DFT results

Crystal; Space group; Method; Result
Ba9Sc2Si6O24; R-3; r²SCAN; "nearest neighbours (Si–O) 1.60 Å; nearest neighbours (Sc–O) 2.08 Å; nearest neighbours (Ba–O) 2.57 Å"
ErCo4B4; P42/nmc; r²SCAN; "nearest neighbours (B–B) 1.75 Å; nearest neighbours (Co–B) 2.03 Å; nearest neighbours (Er–Co) 2.80 Å"
Zr2IrP; P21/m; r²SCAN; "elastic constant (C44) 94.8 GPa; elastic constant (C55) 74.8 GPa; elastic constant (C66) 94.2 GPa; elastic constant (C15) -20.9 GPa; elastic constant (C25) -6.3 GPa; elastic constant (C35) -8.9 GPa"
C9H11ClFNPd; P-1; r²SCAN+rVV10; "mean Bader basin volume (N) 8.0 Å³; mean Bader basin volume (H) 6.3 Å³; mean Bader basin volume (Pd) 20.3 Å³; mean Bader basin volume (C) 9.7 Å³; mean Bader basin volume (Cl) 29.1 Å³; mean Bader basin volume (F) 15.9 Å³"